{"formula": "ZrTl2Ga", "sg": "I4/mmm", "xc": "HISS+SOC", "theoretical band-gap energy [eV]": 0.0}
{"formula": "Fe2Pt3Pd2", "sg": "C2/m", "case": "spins up-up-down", "xc": "WC", "theoretical band-gap energy [eV]": 0.0}
{"formula": "Au2SiSe3", "sg": "Cmc21", "case": "on the lattice of Ag2SiSe3", "xc": "B1WC", "theoretical band-gap energy [eV]": 2.3}
{"formula": "Li2Al2SeS3", "sg": "P1", "xc": "SOGGA11-X", "theoretical band-gap energy [eV]": 6.3}
{"formula": "TaAu", "sg": "P4/mmm", "xc": "SCAN", "theoretical band-gap energy [eV]": 0.0}
{"formula": "cyclohexaselenium (selenium)", "case": "at a pressure of 1.5 GPa", "xc": "HSE06+D3", "remark": "doubtful: two programs disagree under rev-vdW-DF2", "theoretical band-gap energy [eV]": 2.1, "experimental value": "Se (rhombohedral (Se6 rings), R-3) at ambient pressure: band gap 1.9 eV"}
{"formula": "FeCoNi3", "sg": "Imm2", "xc": "HSE03", "theoretical band-gap energy [eV]": 0.0}
{"formula": "SrCd2F6", "sg": "C2/m", "xc": "hybrid DFT (HSE06)", "theoretical band-gap energy [eV]": 5.8}
{"formula": "Mg4LaIn3", "sg": "P4/mmm", "xc": "HISS", "theoretical band-gap energy [eV]": 0.0}
{"formula": "ordered MoS0.5Se1.5", "sg": "P21/m", "xc": "r²SCAN+D3(BJ)", "theoretical band-gap energy [eV]": 0.9}
{"formula": "NiAs-type magnesium telluride", "case": "under uniaxial strain of +2% in the [11-20] direction", "xc": "LC-ωPBE", "theoretical band-gap energy [eV]": 5.8, "experimental value": "unstrained MgTe (phase not stated): band gap 3.5 eV (approximate)"}
{"formula": "PrNiSi", "sg": "I41md", "xc": "hybrid DFT (HSE06)", "theoretical band-gap energy [eV]": 0.0}
{"formula": "IrCoGa2", "sg": "P4/mmm", "xc": "DFT (r2SCAN)", "theoretical band-gap energy [eV]": 0.0}
{"formula": "CoPdSi", "sg": "P4/nmm", "xc": "hybrid DFT (HSE06)", "theoretical band-gap energy [eV]": 0.0}
{"formula": "SnTi3C2Se2", "sg": "P3m1", "case": "at a pressure of 4 GPa", "xc": "N12", "theoretical band-gap energy [eV]": 0.0}
{"formula": "B3 aluminum arsenide", "case": "ε_biax = -2% in the (001) plane", "xc": "GW (G₀W₀@PBE)", "theoretical band-gap energy [eV]": 1.9, "experimental value": "unstrained AlAs (F-43m): band gap 2.2 eV (0 K)"}
{"formula": "ZrNH", "sg": "P42/mmc", "xc": "DFT-PBEsol", "theoretical band-gap energy [eV]": 0.0}
{"formula": "C28H18N6", "sg": "P-1", "case": "at a pressure of 1.5 GPa", "xc": "r²SCAN+D3(BJ)", "theoretical band-gap energy [eV]": 0.2}
{"formula": "Pb3Zn2Se2Te3", "sg": "Immm", "xc": "WC", "theoretical band-gap energy [eV]": 0.0}
{"formula": "Be4Mg2SeTe5", "sg": "Cm", "xc": "mBJ", "theoretical band-gap energy [eV]": 2.9}
{"formula": "PbSnHgTe3", "sg": "Imm2", "xc": "hybrid DFT (HSE06)", "theoretical band-gap energy [eV]": 0.0}
{"formula": "lithium potassium molybdate", "sg": "I-4", "xc": "rSCAN", "theoretical band-gap energy [eV]": 5.1}
{"formula": "CaLaAgS2Se", "sg": "Cmcm", "xc": "evGW@r²SCAN", "theoretical band-gap energy [eV]": 3.4}
{"formula": "CsRb3Pb2Sb4", "sg": "Amm2", "case": "keeping the CsRb3Pt2Sb4 lattice", "xc": "hybrid DFT (HSE06)", "theoretical band-gap energy [eV]": 0.0}
{"formula": "Rb2KAg3Sb2", "sg": "R-3m", "case": "ε_biax = +2% in the (10-10) plane", "xc": "evGW@r²SCAN", "theoretical band-gap energy [eV]": 2.1}
{"formula": "perovskite potassium tantalate", "xc": "hybrid DFT (HSE06)", "theoretical band-gap energy [eV]": 3.5, "experimental value": "band gap 3.5 eV (perovskite)"}
{"formula": "Cu3Pd3In2SnSb", "sg": "Pm", "case": "ε_biax = +1.5% in the (001) plane, all other strains zero", "xc": "BEEF-vdW", "theoretical band-gap energy [eV]": 0.0}
{"formula": "NbTi2O6", "sg": "P42/mnm", "xc": "hybrid DFT (HSE06)", "theoretical band-gap energy [eV]": 0.0}
{"formula": "4BS (Pb5SO8)", "xc": "hybrid DFT (HSE06)", "theoretical band-gap energy [eV]": 3.3}
{"formula": "Sn3Te4", "sg": "R-3m", "case": "ε_biax = -0.75% in the (0001) plane", "xc": "hybrid DFT (HSE06)", "theoretical band-gap energy [eV]": 0.0}
{"formula": "Hg4Cd2SeTe5", "sg": "Cm", "xc": "M06-SX", "theoretical band-gap energy [eV]": 0.4}
{"formula": "Fe5Pb", "sg": "P-3m1", "case": "on the lattice of Fe5Ge", "xc": "DFT (r2SCAN)", "theoretical band-gap energy [eV]": 0.0}